Simulation summary

Crystal & Symmetry & Case & Method & Remark & Formation energy [eV] \\
\hline
Ge$_{11}$C & C2 & neutral vacant Ge site (site 4 of 6), supercell of 24 atoms, under germanium-rich conditions & DFT-PBEsol & - & 1.3 \\
Ba3Al5 & P63/mmc & neutral Al vacancy (10-fold site), 32-atom cell, Al-rich & MS-B86bl & doubtful: it includes the strain energy of another functional's geometry & 1.7 \\
Fe-Co-Pt-Ni compound Fe$_4$Co$_3$PtNi$_2$ & Amm2 & neutral vacant Pt site, 50-atom supercell, elemental reference states & N12 & doubtful: it includes the strain energy of another functional's geometry & 2.4 \\
Pt5SiBi & P4/mmm & neutral Pt-on-Bi antisite, 28-atom cell, from the pure elements & PET-MAD-S 1.6 (machine-learned potential) & - & 0.4 \\
Hf$_4$Zr$_4$CN$_7$ & Cm & neutral vacant Zr site (site 2 of 4), 48-atom supercell, elemental reference states & DFT-r2SCAN & - & 2.5 \\
zirconium niobium oxide (ZrNbO$_4$) & C2/m & neutral vacant Zr site, 36-atom supercell, elemental reference states & DFT-HSE06 & doubtful: it includes the strain energy of another functional's geometry & 3.6 \\
Ru-Ni compound RuNi$_8$ & I4/mmm & neutral Ru-on-Ni antisite defect (next to 11 Ni and 1 Ru), supercell of 27 atoms, under nickel-rich conditions & DFT (LDA) & doubtful: it includes the strain energy of another functional's geometry & -0.7 \\
Hf-Mo-Ga compound Hf$_2$MoGa$_5$ & I4/mmm & neutral N in an interstitial position, 32-atom supercell, elemental reference states & DFT-PBEsol & - & 0.1 \\
HfPt4Se9Te & P3m1 & neutral Te-on-Se antisite (site 4 of 9), 45-atom cell, from the pure elements & r²SCAN+D3(BJ) & - & 0.2 \\
Pd-Ag-Cu compound Pd$_2$AgCu$_5$ & I4/mmm & neutral vacant Pd site, 32-atom supercell, elemental reference states & AM05 & doubtful: it includes the strain energy of another functional's geometry & 2.2 \\
RbK2Ag3Sb2 & R-3m & neutral K vacancy, 32-atom cell, from the pure elements & r²SCAN+D3(BJ) & doubtful: it includes the strain energy of another functional's geometry & 2.4 \\
Mn2Fe4PdNi5 & P2/m & neutral Mn-on-Ni antisite (next to 4 Fe, 4 Mn, 2 Ni and 2 Pd), 24-atom cell, from the pure elements & DFT-r2SCAN & doubtful: it relaxed to a cell whose proportions differ from the given one's by over 8% & 0.7 \\
ordered BaIn$_{0.5}$Ga$_{3.5}$ & P-4m2 & neutral O in an interstitial position, 30-atom supercell, elemental reference states & vdW-DF2 & doubtful: it includes the strain energy of another functional's geometry & -2.9 \\
Mg-Au-Al compound MgAu$_8$Al$_2$ & P-1 & neutral native Mg interstitial, 33-atom supercell, elemental reference states & DFT-HSE06 & doubtful: it includes the strain energy of another functional's geometry & -0.5 \\
Ca6NiAs2 & P-62m & neutral Ca vacancy (11-fold site), 27-atom cell, from the pure elements & DFT-r2SCAN & - & 0.8 \\
cadmium mercury zinc telluride (Cd$_4$HgZnTe$_6$) & Cm & neutral Zn-on-Te antisite defect (site 5 of 6), 36-atom supercell, elemental reference states & r²SCAN+D3(BJ)-ATM & - & 2.8 \\
lanthanum rhodium nickel silicide (La$_2$RhNi$_3$Si$_4$) & P-4m2 & neutral O in an interstitial position, 30-atom supercell, elemental reference states & DFT-r2SCAN & - & -3.2 \\
Sr$_2$FeAs$_2$O$_6$ & C2/m & neutral vacant Sr site, 33-atom supercell, elemental reference states & DFT-HSE06 & doubtful: it includes the strain energy of another functional's geometry & 4.4 \\
La-Rh-Pt-Al compound LaRhPtAl$_2$ & P4/nmm & neutral vacant La site, 30-atom supercell, elemental reference states & DFT-PBEsol & - & 4.2 \\
potassium tantalum lead oxide (K$_3$Ta$_2$PbO$_9$) & P-3m1 & neutral vacant K site (site 1 of 2), 30-atom supercell, elemental reference states & DFT-r2SCAN & - & 5.4 \\
RbMgBiCl6 & P312 & neutral Cl interstitial, 27-atom cell, from the pure elements & PET-OMat-S (machine-learned potential) & - & 0.6 \\
Pd-Au-Cu compound Pd$_5$AuCu$_2$ & I4/mmm & neutral N in an interstitial position, 32-atom supercell, elemental reference states & optB88-vdW & doubtful: it includes the strain energy of another functional's geometry & 1.5 \\
palladium platinum germanide (PdPtGe) & P6$_3$mc & neutral native Pt interstitial, 36-atom supercell, elemental reference states & N12 & doubtful: it includes the strain energy of another functional's geometry & 1.4 \\
Zr-Nb-Mn compound ZrNbMn$_4$ & F-43m & neutral vacant Nb site, 24-atom supercell, elemental reference states & DFT-HSE06 & doubtful: it includes the strain energy of another functional's geometry & 4.0 \\
W-Ag-Cu-Al compound W$_2$Ag$_2$CuAl$_3$ & P4mm & neutral Cu-on-W antisite defect (next to 4 Ag and 8 Al), 32-atom supercell, elemental reference states & MACE-MPA-0 (machine-learned potential) & - & -0.9 \\
gold gallium selenide (AuGa$_2$Se$_4$) & P-42m & neutral vacant Se site, 28-atom supercell, elemental reference states & DFT-HSE06 & doubtful: it includes the strain energy of another functional's geometry & 0.7 \\
Ga5AlP2As4 & P3m1 & neutral P vacancy (site 1 of 2), 36-atom cell, from the pure elements & r²SCAN+D3(BJ)-ATM & - & 3.9 \\
Zn$_3$Se$_2$Te & C222 & neutral vacant Zn site (next to 3 Se and 1 Te), 24-atom supercell, elemental reference states & r²SCAN+SOC & doubtful: it includes the strain energy of another functional's geometry & 3.0 \\
Pd-Au-Al compound Pd$_5$Au$_2$Al & I4/mmm & neutral vacant Pd site (next to 4 Al and 8 Pd), 32-atom supercell, elemental reference states & GAM & - & 1.1 \\
Pd$_3$SbO$_8$ & R-3m & neutral Sb-on-Pd antisite defect, 24-atom supercell, elemental reference states & MACE-MPA-0 (machine-learned potential) & - & -2.6 \\
magnesium silicide (Mg$_2$Si) & P-62m & neutral native Si interstitial, supercell of 54 atoms, under magnesium-rich conditions & PET-MAD-S 1.6 (machine-learned potential) & - & 0.3 \\
Zn$_6$Se$_5$Te & P31m & neutral vacant Zn site (site 2 of 3), 36-atom supercell, elemental reference states & DFT-PBEsol & - & 3.0 \\